Simulation summary

Within HSE, the (010) face of Ni2Pt (space group Cmcm) (d_slab = 11.0 Å) is found to have a calculated band gap of 0.00 eV.

Within PBEsol+DMFT, La6IrNi (space group P-1) is found to have a largest lasting moment of a d shell in the paramagnet of 0.044 μB, a largest instantaneous moment of a d shell of 1.011 μB and a mass enhancement of the quasiparticles of 1.020.

Within DFT-LDA, a neutral Te_i center in Cd6Se5Te (space group Pmm2) (24-atom cell, chemical potentials of the pure elements) (remark: doubtful: it includes the strain energy of another functional's geometry) is found to have a formation energy of 1.51 eV.

Within r²SCAN, a Mg_Fe center in iron trifluoride (space group I41/amd) (sublattice concentration 1/8) (remark: doubtful: the moment doesn't fit the electron count, so bands are partly filled on this k-mesh) is found to have a net spin moment of the cell of 4.766 μB and a largest spin moment on one atom of 4.156 μB.

Within DFT-LDA, the (001) face of Zn2Au2Ni (space group C2/m) (d_slab = 5.3 Å) is found to have a calculated band gap of 0.00 eV.

Within GGA-PBEsol, a neutral v_As center (site 2 of 2) in Sc8GeAs5 (space group I-4) (28-atom cell, chemical potentials of the pure elements) is found to have a formation energy of 3.83 eV.

The (100) face of Zn2Ag2Sr (space group P4/nmm) (d_slab = 6.7 Å) was studied in HISS (remark: doubtful), where its work function equals 3.43 eV.

Within r2SCAN+D3(BJ), a neutral Bi_Se center (next to 6 Ba) in Bi2Ba2Se5 (space group P-3m1) (36-atom simulation cell) is found to have a mean outward shift of the defect site's first shell of neighbours of 0.136 Å and a largest shift of a host atom of 0.147 Å.

A neutral Ga interstitial in Mg14CrGa (space group P-6m2) (32-atom cell) was studied in HSE (remark: doubtful: the result may have an error that comes from the set-up or the analysis), where its largest spin moment on one atom equals 4.294 μB.

ordered MoAs0.5P0.5 (space group Pmc21) was studied in r²SCAN, where its density equals 8.018 g/cm³, its mean distance to the nearest neighbour equals 2.482 Å, its lattice constant a equals 3.318 Å, its lattice constant b equals 6.331 Å, its lattice constant c equals 5.873 Å and its mean distance from As to its 8 nearest neighbours equals 2.646 Å.

The (100) surface of Tb2BiO2 (space group I4/mmm) (5.8 Å film) was studied in HSE, where its largest spin moment on one atom equals 5.911 μB.

Within r²SCAN, a Mn_Ge center in tetragonal molybdenum digermanide (sublattice concentration 1/18) is found to have a lattice constant a of 3.311 Å, a lattice constant c of 8.250 Å, a mean distance from the doped site to its 10 nearest neighbours of 2.727 Å and a change in volume per atom of 0.218 %.

Within MS-PBEl, Ta3Zr2Ge4 (space group P21/c) is found to have a density of states within about 0.4 eV of the Fermi level of 0.359 states/eV per atom.

The (110) face of InAg2Y3 (space group P4/mmm) (d_slab = 10.2 Å) was studied in HSE03, where its density of states within about 0.2 eV of the Fermi level equals 0.721 states/eV per atom.

A neutral Se vacancy (site 2 of 3) in Cr7Se8 (space group C2/m) (30-atom cell) was studied in PBEsol+DMFT, where its largest lasting moment of a d shell in the paramagnet equals 4.508 μB and its largest instantaneous moment of a d shell equals 4.570 μB.

Ba6IrPt (space group R-3) was studied in PET-OMat-S (machine-learned potential), where its formation energy equals -0.32 eV/atom.

C15 TaV2 (space group Fd-3m) was studied in HSE, where its density of states within about 0.4 eV of the Fermi level equals 0.949 states/eV per atom.

The (001) surface of BaAg2GeS4 (space group I222) (11.9 Å film) was studied in HSE12, where its electron affinity equals 3.23 eV.

Mg2Sr3 (space group P4/mmm) was studied in r²SCAN, where its formation energy equals -0.04 eV/atom.

Within HSE, Pt2YGe (space group Pnma) (remark: doubtful: it includes the strain energy of another functional's geometry) is found to have a formation energy of -1.22 eV/atom.

Within r²SCAN, an Al_As center in a sheet of Co2AsTe2 (sublattice concentration 1/7) is found to have a substitution energy of 0.45 eV.

Within mTASK, a nanosheet of HfAg2Cl6 (space group P-31m) (1 monolayer) is found to have a calculated band gap of 3.83 eV.

A Sb_Sn center (site 3 of 3) in ordered Sn0.375Ge0.625 (space group Cm) (sublattice concentration 1/12) was studied in r²SCAN, where its density of states within about 0.4 eV of the Fermi level equals 0.164 states/eV per atom.

Within GGA-PBEsol, CrCsTe2 (space group R-3m) is found to have a largest spin moment on one atom of 3.165 μB.

The (001) face of Ni8PtCo2 (space group C2/m) (d_slab = 10.7 Å) was studied in BEEF-vdW, where its net magnetic moment equals 0.83 μB/atom.

CrZrGe (space group P-62m) was studied in HSE, where its calculated band gap equals 0.00 eV.

Within r2SCAN+SOC, the (001) surface of RbCuTe3 (space group C2/c) (7.7 Å film) is found to have an ionization energy of 4.79 eV.

Within GGA-PBEsol, the (100) face of SnSc5Te5 (space group C2/m) (d_slab = 6.1 Å) is found to have a surface energy of 1.15 J/m2.

The (100) face of SnCd4Se5 (space group I4/mmm) (d_slab = 4.0 Å) was studied in r²SCAN, where its electron affinity equals 3.86 eV.

Within SevenNet-l3i5 (machine-learned potential), Ti3Se (space group I-4) is found to have a lowest optical phonon at the zone centre (negative if imaginary) of 57.05 cm⁻¹.

Sc5Si3 (space group P63/mcm) was studied in r2SCAN+SOC, where its density of states within about 0.4 eV of the Fermi level equals 0.602 states/eV per atom.

A Lu_La center in Co4LaB4 (space group P42/n) (sublattice concentration 1/4) was studied in mBEEF (remark: doubtful: it includes the strain energy of another functional's geometry), where its substitution energy equals -0.63 eV.